Simulation summary

EuMn$_2$O$_5$ [Pbam]; r²SCAN+U; mass density: 6.25 g cm⁻³ [expt.: density = 6.32 g/cm³ (X-ray)]
KEuO$_2$ [P6$_3$/mmc]; r2SCAN; per-atom electron population of the occupied O(2p) states: 4.9; barycentre of the filled part of the O 2p band referenced to the valence band edge E$_v$: -2.30 eV
ScFe4Si2 [Pnnm]; r2SCAN; max. atomic-sphere spin moment m$_s$: 2.43 μB; energy of the most stable non-altermagnetic spin configuration with respect to the most stable altermagnetic one: -44 meV per magnetic atom
NbWNi$_{14}$ [P4/mmm]; r2SCAN; cell volume per atom: 11.2 Å³/atom
Ni$_3$GaAl$_2$ [P4/mmm]; r2SCAN; ω$_p$: 6.85 eV; RMS Fermi velocity: 7.30 ×10⁵ m/s; electrical resistivity times electron MFP: 7.81 ×10⁻¹⁶ Ω m²; minimum unscreened plasma frequency: 6.56 eV; plasma frequency along the direction where it is highest: 7.00 eV; resistivity–mean free path product along the best axis: 7.49 ×10⁻¹⁶ Ω m²
Hf$_2$Ti$_3$C$_4$ [C2/m]; r2SCAN; computed E$_g$^SOC: 0.00 eV
FeHfF6 [P-1]; HSE06; max abs(m) in Fe atomic spheres: 3.49 μB
Cs2CaBr3Cl [Immm]; r²SCAN+rVV10 shifted to the HSE06 gap; refractive index extrapolated to infinite wavelength: 1.67; high-frequency dielectric constant: 2.80; refractive index n (λ = 589 nm): 1.70; long-wavelength birefringence: 0.016; birefringence at 589 nm: 0.017; Abbe number: 38
CaLa$_4$Ru$_2$ [P2$_1$/m]; r2SCAN; mean Ca Bader volume: 20.3 Å3; mean La Bader volume: 32.6 Å3; mean Ru Bader volume: 36.0 Å3
La4Rh2Ag5 [P2/m]; r2SCAN; ω$_p$: 2.48 eV; RMS Fermi velocity: 3.46 ×10⁵ m/s; electrical resistivity times electron MFP: 30.1 ×10⁻¹⁶ Ω m²; minimum unscreened plasma frequency: 2.09 eV; plasma frequency along the direction where it is highest: 2.83 eV; resistivity–mean free path product along the best axis: 24.5 ×10⁻¹⁶ Ω m²
Na$_2$PbGeBr$_6$ [R3]; r²SCAN+rVV10; per-atom electron population of the occupied Pb(6s) states: 2.0; barycentre of the filled part of the Pb 6s band referenced to the valence band edge E$_v$: -7.12 eV; per-atom electron population of the occupied Pb(6p) states: 1.4; per-atom electron population of the occupied Ge(4s) states: 2.0; barycentre of the filled part of the Ge 4s band referenced to the valence band edge E$_v$: -6.41 eV; per-atom electron population of the occupied Ge(4p) states: 1.6
BaNb$_8$O$_{14}$ [Pbam]; r2SCAN; bulk-to-shear modulus ratio: 1.70; P-wave velocity V$_P$: 7.32 km s⁻¹; transverse acoustic velocity: 4.20 km s⁻¹; Debye-averaged speed of sound: 4.67 km s⁻¹; Debye temperature: 599 K; minimal lattice thermal conductivity (k$_{min}$): 1.6 W/mK